Computed values

formula & space group & system & method & remark & result \\
\hline
amorphous In-Ga-O with In:Ga = 1:1 & - & In atom (neighbours O at 2.04, 2.05 and 2.11 Å; nearest metal Ga at 3.02 Å; 1.97 Å from the defect) at an O vacancy holding one H (charge 0; as H on metal; the missing O was bonded to 3 Ga; nearest metals Ga at 1.8 Å, In at 2.0 Å, Ga at 2.7 Å, Ga at 3.3 Å and Ga at 3.4 Å) & LAK on r2SCAN geometries & not checked against measurements; a learned potential made the glass; the isotropic part lacks core polarization; this form is never the stable one in HSE06 & isotropic ¹¹⁵In hyperfine coupling 734 MHz; principal ¹¹⁵In hyperfine value (smallest in size) 657 MHz; principal ¹¹⁵In hyperfine value (middle in size) 667 MHz; principal ¹¹⁵In hyperfine value (largest in size) 880 MHz \\
Ga1 In1 O4 Zn1 & P2/m & complex formed by tin at the gallium position and an oxygen-site vacancy, cation-ordered structure, O site coordinated by 1 Ga + 3 In, average distance 2.15 Å, total magnetic moment 0 μB for q = +3 and 1 μB for q = +2, metastable configuration for q = +2 & HISS & one charge is never the lowest (negative U); the pair isn't bound at some charges; from an extrapolated curve; such barriers missed their lab check, and real ones can be far lower & classical capture barrier from the configuration-coordinate curves (electron capture at charge +3) 0.04 eV; Marcus capture barrier (electron capture at charge +3) 0.01 eV; Marcus capture barrier (hole capture at charge +2) 0.09 eV \\
SiMe3(NMe2) adsorbed on bare Ge(100), with buckled dimers (p(2×2)) & - & adsorbed without dissociation, 0.78/nm² & r2SCAN+rVV10 & - & net Bader charge on the adsorbate 0.10 e; vacuum level shift on adsorption -1.11 eV \\
gas-phase reaction WF6(NHMe2) → WF6 + HNMe2 & - & - & a collision-limit estimate on r2SCAN-D4//PBE0-D3(BJ) & not checked against measurements & log10 of an upper bound on the high-pressure rate constant in s⁻¹ (200 °C) 11.7; log10 of an upper bound on the high-pressure rate constant in s⁻¹ (300 °C) 13.0 \\
migration of the O atom deeper into Rh at its (111) surface & - & oxygen coverage 1.8 nm⁻², from the most favorable site on the surface to the most favorable one at most 2.15 Å beneath it & rev-vdW-DF2 & - & overall barrier (without zero-point energy) 3.38 eV; zero-point correction to the barrier -0.01 eV; rate prefactor (300 °C) 5.7e+12 s⁻¹ \\
acetic acid adsorbed on hydroxylated monoclinic HfO2(-111), with 2.3 terminal OH and 2.3 bridging OH per nm² & - & coverage 0.76 per nm², reacted: split into C2H3O2 (on Hf) and H (on O), 1 O-H bond opened & RPBE-D3//r2SCAN+rVV10 & not checked against measurements; other products may be lower & reactive adsorption energy from the gas (negative if exothermic) -1.94 eV \\
Si(100)-(2×1), with one H on each dimer atom, after adsorbing 2.5 HF per nm² & - & reaction HF(g) → HF(surface, split or whole), 1.18 nm² cell & RPBE//r2SCAN+rVV10 & r2SCAN+rVV10 missed its lab check on metals; a rebuilt layer, which a real surface needn't reach & mean reaction energy (from zero up to this coverage) -0.81 eV; mean reaction energy (from 1.7 per nm² up to this coverage) -0.66 eV \\
N2 O1 Si2 & Cmc2$_1$ & nitrogen–silicon divacancy, charge 0, spin 1/2, about C1 symmetry, nucleus: N with 2 Si at 1.71 to 1.72 Å, with the most spin & r2SCAN on HSE06 geometries & - & quadrupole coupling eQVzz/h of ¹⁴N 5.27 MHz; net spin on the atom (in its Voronoi cell) 0.834 electrons \\